DFT results

orthorhombic ordered Ga$_{0.25}$Al$_{0.75}$P$_{0.5}$As$_{0.5}$ (Cmm2), neutral Va$_{\mathrm{P}}$ defect, 32-atom supercell, referenced to the pure elements / PET-OMat-S+D3(BJ) (machine-learned potential) / energy of formation 3.77 eV